{"compound": "CaPdGa2Ge", "space_group": "I4mm", "method": "r2SCAN", "formation energy [eV per atom]": -0.6}
{"compound": "ZrC2", "space_group": "P6/mmm", "method": "PBEsol", "formation energy [eV per atom]": 0.6}
{"compound": "Lu2InGe", "space_group": "Amm2", "method": "r2SCAN", "formation energy [eV per atom]": -0.7}
{"compound": "La2CuSiAl6", "space_group": "P4mm", "method": "r2SCAN", "formation energy [eV per atom]": -0.5}